| compound | symmetry | case | functional | remark | result | experiment |
|---|---|---|---|---|---|---|
| FeRhAl$_{2}$ | P4/mmm | - | DFT (PBEsol) | - | density of electronic states g(E) within roughly 0.2 eV on either side of the Fermi level 0.661 states/eV per atom; Fermi-surface average of v$_{F}$ 3.258 10⁵ m/s; spin polarization ratio near the Fermi energy -52.99 %; Voigt–Reuss–Hill shear modulus 118.6 GPa; aggregate Young's modulus Y (VRH) 297.6 GPa; C$_{11}$ 326.0 GPa | - |
| NiRhAl$_{2}$ | P3m1 | - | hybrid DFT (HSE06) | - | density of electronic states g(E) within roughly 0.2 eV on either side of the Fermi level 0.413 states/eV per atom; Fermi-surface average of v$_{F}$ 5.468 10⁵ m/s; Voigt–Reuss–Hill shear modulus 60.20 GPa; aggregate Young's modulus Y (VRH) 158.3 GPa; C$_{11}$ 220.6 GPa; C$_{12}$ 91.82 GPa | - |
| TiNbAu | P$\bar{3}$m1 | - | DFT (PBEsol) | - | density of electronic states g(E) within roughly 0.2 eV on either side of the Fermi level 0.723 states/eV per atom; Voigt–Reuss–Hill shear modulus 61.72 GPa; aggregate Young's modulus Y (VRH) 165.6 GPa; C$_{11}$ 274.4 GPa; C$_{12}$ 151.0 GPa; C$_{13}$ 110.2 GPa | - |
| Mg$_{2}$ZrIn | P4/mmm | - | hybrid DFT (HSE06) | - | density of electronic states g(E) within roughly 0.2 eV on either side of the Fermi level 0.381 states/eV per atom; Fermi-surface average of v$_{F}$ 5.554 10⁵ m/s; Voigt–Reuss–Hill shear modulus 48.56 GPa; aggregate Young's modulus Y (VRH) 118.5 GPa; C$_{11}$ 117.1 GPa; C$_{12}$ 65.87 GPa | - |
| CoPt$_{3}$ | C2/m | biaxially strained by +3.6% in the (001) plane | mBEEF | - | density of electronic states g(E) within roughly 0.2 eV on either side of the Fermi level 1.038 states/eV per atom; Fermi-surface average of v$_{F}$ 3.434 10⁵ m/s; spin polarization ratio near the Fermi energy -31.80 %; maximum spin magnetic moment on a single atom 2.240 μ_B | unstrained CoPt3 (L1_2 ordered, Pm-3m): ordered moment = 1.64 μB (for Co, bulk, chemically ordered, polarized neutron scattering) |
| Zr$_{5}$Ta | P$\bar{6}$2m | in the unit cell of Ti$_{5}$Ta | OFR2 | doubtful | density of electronic states g(E) within roughly 0.2 eV on either side of the Fermi level 1.180 states/eV per atom | - |
| Zr2ZnAl | I4/mmm | - | rev-vdW-DF2 | - | density of electronic states g(E) within roughly 0.2 eV on either side of the Fermi level 0.775 states/eV per atom; Fermi-surface average of v$_{F}$ 3.882 10⁵ m/s | - |
| YPd$_{2}$AlGa$_{2}$ | P$\bar{3}$m1 | in the unit cell of YPd$_{2}$ZnGa$_{2}$ | DFT (r2SCAN) | - | density of electronic states g(E) within roughly 0.2 eV on either side of the Fermi level 0.447 states/eV per atom; Drude plasma energy ħω_p averaged over directions 5.556 eV; bare in-plane plasma frequency ω$_{p}$,ab 5.916 eV; Drude plasma energy ħω_p along the c axis 4.753 eV; ρ × λ (directional average) 11.11 10⁻¹⁶ Ω m²; basal-plane ρλ 9.938 10⁻¹⁶ Ω m² | - |
| Fe$_{3}$GaAl$_{2}$ | P4/mmm | - | DFT (r2SCAN) | doubtful: it relaxed to a cell whose proportions differ from the given one's by over 8% | density of electronic states g(E) within roughly 0.2 eV on either side of the Fermi level 0.807 states/eV per atom; spin polarization ratio near the Fermi energy -53.24 %; C$_{11}$ 35.99 GPa; C$_{12}$ 253.9 GPa; C$_{13}$ 61.97 GPa; C$_{33}$ 211.8 GPa | - |
| ScNb$_{3}$Zr$_{2}$ | P$\bar{6}$2m | in the unit cell of ScHf$_{3}$Zr$_{2}$ | optB88-vdW | - | density of electronic states g(E) within roughly 0.2 eV on either side of the Fermi level 1.399 states/eV per atom | - |
| CuAu2AsS4 | I-42m | on the lattice of CuAu2AsSe4 | r2SCAN+SOC | - | density of electronic states g(E) within roughly 0.2 eV on either side of the Fermi level 0.489 states/eV per atom | - |
| CoCuAl2 | P4/mmm | - | LAK | - | density of electronic states g(E) within roughly 0.2 eV on either side of the Fermi level 0.414 states/eV per atom; Fermi-surface average of v$_{F}$ 4.537 10⁵ m/s; spin polarization ratio near the Fermi energy -57.24 %; maximum spin magnetic moment on a single atom 1.289 μ_B | - |